crystal	symmetry	case	theory	remark	result
α-Ta3Ge	-	cell and coordinates from the r²SCAN meta-GGA	PBEsol + Boltzmann transport with a constant mean free path	the same calculation in r2SCAN missed its lab check	initial slope dρ_H/dB of the ordinary Hall resistivity for B ∥ a at 295 K (negative if electron-like) 9.13 ×10⁻¹⁰ m³/C; ordinary weak-field Hall coefficient at 295 K with the field along the c axis (negative for electron-like carriers) 12.4 ×10⁻¹⁰ m³/C; orientation-averaged normal Hall coefficient at 295 K (low field, negative for n-type conduction) 10.2 ×10⁻¹⁰ m³/C
aqueous conversion of [Mn(NO3)(OH)(H2O)4] (octahedral, sextet, ligand bound by 1 O) to [Mn(NO3)(OH)(H2O)2] (trigonal bipyramidal, sextet, ligand bound by 2 O)	-	balanced by liquid water; ligand, in any protonation state: nitrate	PBE0-D3(BJ)/SMD//B3LYP-D4 with no outer waters	not checked against measurements	standard Gibbs energy change (ΔG°, 25 °C) -3.8 kJ mol⁻¹
amorphous InGaZnO_x (In/Ga/Zn molar ratio 1/1/4)	-	O atom (bonded to 1 Ga and 3 Zn; 3.14 Å from the defect) at an O vacancy (charge 0; the missing O was bonded to 1 Ga and 3 Zn; nearest metals Zn at 1.5 Å, Ga at 1.6 Å, Zn at 2.2 Å, Zn at 2.6 Å and Zn at 2.8 Å)	HSE06 on r2SCAN geometries	such values missed their lab check; a learned potential made the glass; includes a lasting rearrangement of the glass	nuclear quadrupole coupling constant C_Q of ¹⁷O 3.15 MHz
α-aluminum oxide	R-3c	Ga_Al center, charge -1, spin 1/2, about C3 symmetry, nucleus: O with 4 Al at 1.86 to 1.99 Å, 3.2 Å from the atom with the most spin, mean of 3 alike	HSE06	this charge is never the stable one	integrated p spin density inside the atomic PAW sphere 0.001 electrons
fluorinated wurtzite ZnO (10-10) surface with an F coverage of 11.9 nm⁻²	-	ligand transfer F* + AlH(CH3)2 → H* + AlF(CH3)2, which hands H to a top Zn atom (originally bonded to 4 F and 1 O), 1.34 nm² supercell	RPBE//r2SCAN+rVV10	not checked against measurements; the surface is metastable, as it has a lower form	binding energy of the reactant on the surface before reaction (negative if bound) -0.95 eV; reaction energy from the separated reactants to the separated products -0.97 eV; E(adsorbed products) − E(separated reactants) -1.61 eV; desorption energy (E_des) of the gas-phase product 0.64 eV; energy of the separated products relative to the separated reactants, in the most stable surface configuration found -1.05 eV
amorphous InGaZnO_x (In/Ga/Zn molar ratio 1/2/1)	-	O atom (bonded to 1 In, 1 Ga and 1 Zn; 3.52 Å from the defect) at interstitial H (charge +1; as a hydroxyl; nearest metals In at 2.7 Å, Ga at 2.9 Å, In at 2.9 Å, Ga at 3.2 Å and Ga at 3.3 Å)	HSE06 on r2SCAN geometries	such values missed their lab check; a learned potential made the glass; includes a lasting rearrangement of the glass	nuclear quadrupole coupling constant C_Q of ¹⁷O 5.11 MHz
zinc-blende GaAs	F-43m	vacancy of As next to interstitial H, charge +2, atom: Ga with 1 H at 1.61 Å and 3 As at 2.46 Å, 1.6 Å from the defect	PBEsol ΔSCF on r2SCAN geometries	such values missed their lab check, which had only other elements; one k-point can split like atoms by about 0.3 eV	Ga 2p XPS chemical shift relative to the defect-free host 0.30 eV
isolated neutral K–Pd atom pair	-	lowest state found, E(AB) − E(A) − E(B)	scalar-relativistic r2SCAN	not checked against measurements	pair potential V(r) at r = 0.6 Å 897.8 eV; pair potential V(r) at r = 0.7 Å 530.8 eV; pair potential V(r) at r = 0.8 Å 310.2 eV; pair potential V(r) at r = 0.9 Å 186.2 eV; pair potential V(r) at r = 1 Å 115.4 eV; pair potential V(r) at r = 1.1 Å 73.14 eV
gas-phase electron-impact dissociative ionization In(allyl) + e⁻ → In⁺ + allyl + 2e⁻	-	-	r2SCAN-D4//ωB97X-D3(BJ)	not checked against measurements; a structure keeps a stray imaginary mode	minimum energy thermochemically required for the reaction at 0 K 7.72 eV
gaseous GaMeCl2⁺	-	doublet, cation of: dichloro(methyl)gallium	ωB97X-D3(BJ)	-	zero-point energy correction 0.994 eV; harmonic wavenumber of the lowest-frequency vibration 33 1/cm; highest ν_harm 3256 1/cm
gaseous CFCl3	-	name: trichlorofluoromethane	ωB97X-D3(BJ)	-	distance between the carbon and fluorine atoms 1.342 Å; distance between the central C atom and a coordinating Cl atom 1.758 Å; θ(Cl–C–Cl) 110 degrees; smallest ∠(Cl–C–F) 108 degrees; maximum bond angle θ(Cl-C-F) 109 degrees
a-InGaZnO4 cooled at a rate of 270 × 10¹² K/s	-	Zn atom (bonded to 4 O at 1.94 to 2.04 Å), pristine structure from quench run 5	HSE06 on r2SCAN geometries	such values missed their lab check; a learned potential made the glass	⁶⁷Zn quadrupole coupling constant (C_Q) 26.8 MHz